## rhombohedral SrIr2CuGa4(11-20) surface in R-3m, 10.6-Å-thick slab
r2SCAN results
computed bandgap: 0.00 eV

## MgCoGa2 in P21/c, (010) surface, 10.7 Å film
HSE06 results
computed bandgap: 0.00 eV

## Mo3Ge2Si4 in I4/mmm, (110) surface, 9.1 Å film
HSE06 results
computed bandgap: 0.00 eV

## HgTlCl in P4/nmm, (100) surface, 6.5 Å film
HSE12 results
computed bandgap: 2.57 eV

## tetragonal Mg5Zr4(101) surface in I4/mmm, 7.6-Å-thick slab
r²SCAN+SOC results
computed bandgap: 0.00 eV

## orthorhombic BaPt2Cu2Au in Cccm
r2SCAN results
computed bandgap: 0.00 eV

## Ag3Al in P-6m2
HISS results
computed bandgap: 0.00 eV

## monoclinic La8PdSn2(001) surface in C2/m, 12.9-Å-thick slab
AM05 results
computed bandgap: 0.00 eV

## orthorhombic SbPS3 in Pmn21
HSEsol results
computed bandgap: 1.28 eV

## RhPt3 in I4/mmm, (100) surface, 7.8 Å film
HSE12s results
computed bandgap: 0.00 eV

## cubic MgS in I-43m
HSEsol results
computed bandgap: 4.36 eV

## tetragonal Au3Ag5(100) surface in I-4m2, 10.2-Å-thick slab
HSE06 results
computed bandgap: 0.00 eV

## RuAgCu2, (11-20) film, roughly 8 Å in thickness, outermost Ag sites occupied by Mg
r2SCAN results
computed bandgap: 0.00 eV

## trigonal AlIn5Sb6 in P31m
HSE06 results
computed bandgap: 0.62 eV

## orthorhombic La5FeAg2(010) surface in Pbam, 6.1-Å-thick slab
HISS+SOC results
computed bandgap: 0.00 eV

## orthorhombic RbSrCl3 in Pnma
TASK results
computed bandgap: 8.63 eV

## tetragonal La5YAg4(110) surface in P4/mmm, 5.3-Å-thick slab
HSE06 results
computed bandgap: 0.00 eV

## Heusler TmAg2In
HSE06 results
computed bandgap: 0.00 eV

## monoclinic NaAgF2(100) surface in C2/m, 10.9-Å-thick slab
HSEsol results
computed bandgap: 3.60 eV

## LaSeCl in Pnma, (100) surface, 18.8 Å film
TASK results
computed bandgap: 2.21 eV

## orthorhombic TaPt2(001) surface in Cmcm, 9.5-Å-thick slab
HSE06 results
computed bandgap: 0.00 eV

## orthorhombic RbAu2PSe4(010) surface in I222, 4.0-Å-thick slab
PBEsol results
computed bandgap: 1.91 eV

## tetragonal Ba2CaCu2ZnO6(101) surface in P4/mmm, 11.0-Å-thick slab
PBEsol results
computed bandgap: 0.00 eV

## orthorhombic Hf6CuZn5(001) surface in Immm, 20.7-Å-thick slab
HSE06 results
computed bandgap: 0.00 eV